Calculated properties

Compound & Symmetry & System & Functional & Computed E$_{g}$ [eV] \\
\hline
AlCo$_{4}$GeIn$_{2}$ & #47 & +4.5% biaxial strain in the (001) plane & GAM & 0.00 \\